Within r2SCAN+rVV10, TaCl5 adsorbed on Si(110), with one H on each top Si atom (coverage 0.80 per nm², intact) is found to have a shortest bond from adsorbate Ta to surface H of 2.49 Å and a largest change in Ta-Cl bond length on adsorption of 0.042 Å.

TaF5 adsorbed on Si0.5Ge0.5(100)-(2×1), with one H on each dimer atom (coverage 0.82 per nm², intact) was studied in r2SCAN+rVV10 (remark: one random arrangement of the alloy), where its shortest bond from adsorbate Ta to surface H equals 2.10 Å and its largest change in Ta-F bond length on adsorption equals 0.049 Å.